At the RPBE level, Ga$_{2}$O$_{3}$ (gallium(III) oxide) (space group C2/m) (β-Ga2O3 structure, b < c < a, β = 104°, uniaxial tensile stress along [001]) shows a true tensile stress (at 11.2% tensile strain) of 17.9 GPa and a true tensile stress (at 11.6% tensile strain) of 17.9 GPa.

At the DFT-r2SCAN level, an ordered alloy with Fe substituting for 1 of 8 Ga atoms in GaN (gallium nitride) (space group P6$_{3}$mc) (B4 parent lattice, cell formula Ga$_{7}$FeN$_{8}$, cell symmetry P3m1, total charge 0, tensile axis [0001], uniaxial stress conditions) shows a true tensile stress (at 1% tensile strain) of 3.38 GPa, a true tensile stress (at 2.5% tensile strain) of 8.45 GPa, a true tensile stress (at 5% tensile strain) of 16.4 GPa, a true tensile stress (at 7.5% tensile strain) of 23.6 GPa, a true tensile stress (at 10% tensile strain) of 29.5 GPa and a true tensile stress (at 12.5% tensile strain) of 33.4 GPa.

At the DFT-PBEsol level, TaC (tantalum carbide) (space group Fm-3m) ([100] tensile deformation with full transverse and shear relaxation) shows a true tensile stress (at 1% tensile strain) of 7.40 GPa, a true tensile stress (at 2.5% tensile strain) of 16.6 GPa and a true tensile stress (at 5% tensile strain) of 28.2 GPa.

At the RPBE level, Ru (ruthenium) (space group P6$_{3}$/mmc) ([2-1-10] tensile deformation with full transverse and shear relaxation) shows a true tensile stress (at 13.8% tensile strain) of 27.0 GPa and a true tensile stress (at 15% tensile strain) of 25.5 GPa.

At the DFT-PBEsol level, NiAl (space group Pm-3m) (under a constant hydrostatic pressure of 8 GPa, in tension along [100], other stresses relaxed, stress and strain counted from the hydrostatic state) (remark: past the first instability in r2SCAN) shows a true tensile stress (at 40% tensile strain) of 37.1 GPa, a true tensile stress (at 42.5% tensile strain) of 40.2 GPa, a true tensile stress (at 45% tensile strain) of 42.9 GPa, a true tensile stress (at 47.5% tensile strain) of 45.3 GPa, a true tensile stress (at 50% tensile strain) of 47.3 GPa and a true tensile stress (at 52.5% tensile strain) of 48.9 GPa.

According to DFT-r2SCAN, Mo (molybdenum) (space group Im-3m) (under uniaxial strain perpendicular to (100), in-plane lattice parameters fixed) has a true tensile stress (at 1.2% tensile strain) of 5.64 GPa, a true tensile stress (at 3% tensile strain) of 13.3 GPa, a true tensile stress (at 6% tensile strain) of 24.3 GPa and a true tensile stress (at 9% tensile strain) of 32.9 GPa.

According to RPBE, SiO$_{2}$ (silica) (space group P3$_{1}$21) (alpha-quartz form, [0001] tensile test, cell otherwise relaxed) (remark: past the first instability in r2SCAN) has a true tensile stress (at 47.5% tensile strain) of 48.5 GPa.

At the RPBE level, an ordered alloy with P substituting for 1 of 8 As atoms in GaAs (gallium arsenide) (space group F-43m) (charge-neutral Ga$_{8}$As$_{7}$P cell with F-43m symmetry, under [111] uniaxial tensile stress, remaining stresses zero) shows a true tensile stress (at 1% tensile strain) of 1.14 GPa, a true tensile stress (at 2.5% tensile strain) of 2.76 GPa, a true tensile stress (at 5% tensile strain) of 5.22 GPa, a true tensile stress (at 7.5% tensile strain) of 7.27 GPa, a true tensile stress (at 10% tensile strain) of 8.80 GPa and a true tensile stress (at 12.5% tensile strain) of 9.68 GPa.